Simulation summary

Calculations on Ge_Y-Ge_Y in bixbyite Y2O3 (charge +1, spin 1/2, on the Y site with 6 O at a mean 2.28 Å and the Y site with 6 O at a mean 2.28 Å, about C1 symmetry, nucleus: Ge with 4 O at 1.77 to 1.81 Å, part of the defect, 3.89 Å from the atom with the most spin) with PBEsol on HSE06 geometries (remark: this charge is never the stable one) yield a nuclear quadrupole coupling constant CQ of ⁷³Ge of 25.6 MHz and a ∫(ρ↑ − ρ↓) dV over the atom's Voronoi cell of 0.001 electrons.
With DD-PBE0 on HSE06 geometries, we obtain for Y_Ge-F_O in alpha-quartz GeO2 (space group P3_121) (charge -1, spin 1/2, about C1 symmetry, nucleus: Ge with 3 O at 1.77 to 1.79 Å, with the most spin) (remark: this charge is never the stable one) a nuclear quadrupole coupling constant CQ of ⁷³Ge of 24.3 MHz and a ∫(ρ↑ − ρ↓) dV over the atom's Voronoi cell of 0.484 electrons.